Mo6AlSi in Pm-3 | r2SCAN | electron-phonon coupling constant λ: 0.430 | electron mean free path at 300 K: 6.470 nm
MgYPdRh in F-43m, in the unit cell of MgYPdAg | r2SCAN | electron-phonon coupling constant λ: 0.289 | electron mean free path at 300 K: 8.950 nm